Calculated properties

[r2SCAN] WCr4Ga (F-43m): enthalpy of formation = 0.24 eV/atom
[r2SCAN] LaIr2Sn2 (I4/mmm): volume = 22.1 A^3/atom
[r2SCAN] Ti4C2SbS (P-6m2): DOS at EF with SOC = 0.43 per eV per atom
[r2SCAN] Pt12Cu3Al (P4/mmm): calculated E_gap = 0.00 eV
[r2SCAN] SrMg2V2O8 (I41cd): electron effective mass = 12.00 m_e
[r2SCAN] Ba2SnSe2S2 (P2_1/m): r2SCAN band gap without spin-orbit coupling = 2.10 eV
[r2SCAN shifted to the HSE06 gap] La2CuPtO6 (P2_1/m): c-axis refractive index at 589 nm = 2.64, index of refraction for a-polarized light (589 nm) = 2.91, index of refraction along b at a wavelength of 589 nm = 2.92
[HSE06] C12H8CdN8 (C2/c): calculated Eg^dir = 3.34 eV, calculated Eg (with SOC) = 3.32 eV